Neutral Hf_Ni (7-fold site) in HfNiSi (hafnium nickel silicide) (space group #166) (36-atom cell, from the pure elements) was studied in r²SCAN+rVV10 (remark: doubtful: it includes the strain energy of another functional's geometry), where its defect formation energy equals 5.7 eV.
A neutral Mg-on-Sn antisite in Mg3Zn2Sn (space group P4/mmm) (54-atom cell, from the pure elements) was studied in BLYP (remark: doubtful: it includes the strain energy of another functional's geometry), where its defect formation energy equals -0.2 eV.
Neutral Va_Se (site 1 of 3) in ordered Cd0.5Hg0.5Se0.75Te0.25 (space group #1) (32-atom cell, from the pure elements) was studied in PET-OMat-S+D3(BJ) (machine-learned potential), where its defect formation energy equals 1.7 eV.
Neutral Sn_i in ordered AgSn0.5Si0.5Te2 (space group #42) (32-atom cell, from the pure elements) was studied in r2SCAN meta-GGA, where its defect formation energy equals 1.1 eV.
Neutral O_i in AgHS (space group #12) (24-atom cell, from the pure elements) was studied in DFT-LDA (remark: doubtful: it includes the strain energy of another functional's geometry), where its defect formation energy equals -1.3 eV.
Within r2SCAN meta-GGA, neutral Va_P (next to 2 Ga and 2 In) in ordered In0.4Ga0.6P0.8As0.2 (space group #8) (30-atom cell, from the pure elements) is found to have a defect formation energy of 3.2 eV.
Within HSE06 hybrid DFT, neutral Va_Si (site 2 of 3) in CSi7 (space group #121) (32-atom cell, Si-rich) (remark: doubtful: it includes the strain energy of another functional's geometry) is found to have a defect formation energy of 3.9 eV.
Within DFT (PBEsol), neutral Va_B (site 1 of 2) in B4InSb5 (space group #8) (30-atom cell, from the pure elements) is found to have a defect formation energy of -0.8 eV.
Within HSE06 hybrid DFT, a neutral As vacancy in RbNaCuAs (space group P21/m) (32-atom cell, from the pure elements) (remark: doubtful: it includes the strain energy of another functional's geometry) is found to have a defect formation energy of 3.7 eV.
Within AM05, neutral Va_Ge in FeGe2 (iron germanide) (space group #136) (24-atom cell, Ge-rich) (remark: doubtful: it includes the strain energy of another functional's geometry) is found to have a defect formation energy of 2.9 eV.
Within r2SCAN meta-GGA, a neutral Ge vacancy (5-fold site) in SrIrGe3 (space group I4mm) (25-atom cell, from the pure elements) is found to have a defect formation energy of 1.8 eV.
Neutral Va_Bi in Ba4BiP (barium bismuth phosphide) (space group #123) (24-atom cell, from the pure elements) was studied in r²SCAN+rVV10, where its defect formation energy equals 3.7 eV.
Neutral Va_Na (next to 2 Cl and 4 H) in Cl4HNa5 (space group #139) (30-atom cell, from the pure elements) was studied in r2SCAN meta-GGA, where its defect formation energy equals 3.2 eV.
Within r²SCAN+rVV10, a neutral Ni vacancy in MgPt2Ni (space group P4/mmm) (32-atom cell, from the pure elements) (remark: doubtful: it includes the strain energy of another functional's geometry) is found to have a defect formation energy of 1.2 eV.
Neutral Va_V (11-fold site) in HfV6P4 (hafnium vanadium phosphide) (space group #187) (33-atom cell, from the pure elements) was studied in r2SCAN meta-GGA, where its defect formation energy equals 2.5 eV.
Neutral Va_Au in CsRbAuP (cesium rubidium gold phosphide) (space group #38) (32-atom cell, from the pure elements) was studied in HSE06 hybrid DFT (remark: doubtful: it includes the strain energy of another functional's geometry), where its defect formation energy equals 2.1 eV.